compound  system  method  result
gaseous Cu(nacnac)(C2H4)  name: (N,N'-dimethyl-2,4-pentanediiminato)(ethylene)copper  ωB97X-D3(BJ)  Hirshfeld charge on the Cu atom 0.44 e; Hirshfeld charge on the N,N'-dimethyl-2,4-pentanediiminato ligand -0.34 e; Hirshfeld charge on the ethylene ligand -0.10 e
gaseous Cu(OH)(iPr-amd)⁺  triplet, cation of: (N,N'-diisopropylacetamidinato)(hydroxo)copper  ωB97X-D3(BJ)  Hirshfeld charge on the Cu atom 0.61 e; Hirshfeld charge on the hydroxo ligand -0.22 e; Hirshfeld charge on the N,N'-diisopropylacetamidinato ligand 0.61 e; Hirshfeld spin population on the Cu atom 0.60; Hirshfeld spin population on the hydroxo ligand 0.32; Hirshfeld spin population on the N,N'-diisopropylacetamidinato ligand 1.09